r²SCAN+rVV10 gives rutile TiO2 ((111) film strained 50% of the way to the lattice of RuO2, space group C2/m) (remark: not checked against measurements; its symmetry isn't settled) a mean bond length of Ti of 1.949 Å, a shortest bond of Ti of 1.903 Å, an effective coordination number of Ti of 5.9, a largest displacement of Ti from its ideal site of 0.09 Å and a largest displacement of O from its ideal site of 0.01 Å.